Within MACE-MPA-0 (machine-learned potential), a neutral Co-on-Pd antisite in Co2PdNi6 (C2/m) (36-atom cell, from the pure elements) is found to have a formation enthalpy of -0.10 eV.